Task: estimate the LAK ΔSCF on r2SCAN geometries result for an In atom (with a share of the trapped electrons; neighbours O at 2.15, 2.21, 2.26, 2.41 and 2.58 Å; nearest metal Ga at 2.79 Å; 1.75 Å from the defect) at an O vacancy (charge 0; the missing O was bonded to 2 In and 1 Ga; nearest metals Ga at 1.5 Å, In at 1.8 Å, In at 2.3 Å, Ga at 3.4 Å and Ga at 3.4 Å) in amorphous oxide of In and Ga in the atomic ratio 1:2 (remark: not checked against measurements; a learned potential made the glass).
Answer: In 3d core-level binding energy shift relative to the In average in the defect-free film -0.05 eV

Q: What does r2SCAN on r2SCAN+rVV10 geometries give for intact adsorbed H2O2 on hydroxylated wurtzite ZnO(0001), with 5.6 bridging OH per nm² (coverage 0.92 per nm²) (remark: the slab has an unscreened polarization field; at best metastable, as a reacted form is lower; a bond of the surface opens)?
A: The vacuum-level shift upon adsorption (vs. the adsorbate-free surface) is 0.94 eV.

Task: estimate the ωB97M-V/C-PCM//B3LYP-D4 result for the formation of CHF3 and SiF4 from HF and SiF3(CF3) in aqueous solution (1 M undissociated species in pure water, implicit solvent only) (remark: checked against only a few measurements).
Answer: free energy of reaction ΔGr (T = 25 °C) -180.6 kJ/mol

Q: What does B3LYP-D4/C-PCM with no outer waters give for [Ce(P2O7)(H2O)6]− in water (square antiprismatic, doublet, ligand bound by 2 phosphoryl O; ligand, in any protonation state: pyrophosphate)?
A: The Ce–O(phosphoryl) bond length is 2.375 angstrom, the r_min(Ce–O_water) is 2.575 angstrom and the d_max(Ce–OH2) is 2.666 angstrom.

Task: estimate the RPBE//rev-vdW-DF2 result for HF adsorbed on Ru/Si-terminated CsCl-type RuSi(110) precovered with 12.3 F per nm² (periodic surface cell of 0.97 square nanometres) (remark: the same calculation in rev-vdW-DF2 missed its lab check on clean surfaces; the surface itself rearranges; the layer rearranges into a lower form than its reference; the layer has a lower arrangement that the search missed; may include a further rebuilding of the surface).
Answer: binding energy to the surface (negative if bound) 0.25 eV and ΔΔE_ads vs. clean surface (positive = weaker binding) 0.30 eV

Q: What does HSE06 on r2SCAN geometries give for an O atom (bonded to 1 In, 1 Ga and 1 Zn; 2.79 Å from the defect) at an O vacancy with one H 2.2 Å away (charge -1; as H on metal; the missing O was bonded to 1 Ga and 2 Zn; the metals nearest to the vacant site are Zn at 1.6 Å, Ga at 1.7 Å, Zn at 1.7 Å, Zn at 2.7 Å and Zn at 3.3 Å) in amorphous InGaZnO4 (remark: such values missed their lab check; a learned potential made the glass; it may ionize in a larger cell; metals trap two of the electrons, and in HSE06 such forms are almost never as stable as charge +1)?
A: The C_Q(¹⁷O) is 4.00 MHz.

Q: What does r²SCAN give for tantalum incorporated on the aluminum sublattice in alpha-aluminum(III) oxide (space group R-3c, #167) (neutral defect with 2 unpaired electrons)?
A: The Ta off-site displacement Δr is 0.08 angstrom.

Q: What does RPBE give for Ga at the Mo(110)/β-Si3N4(0001) coincidence interface (interfacial solute density of one atom per 1.05 nm², 15:2 surface cells in coincidence at 19.5°, Si3N4 side strained by 3.6% and 1.5%) (remark: the same calculation in r2SCAN missed its lab check; an idealized interface, with no sites tried inside the Si3N4; the fracture surfaces are metastable)?
A: The Rice-Wang strengthening energy per solute atom (positive = strengthening, negative = embrittling), solute remaining on the Mo surface is -0.65 eV.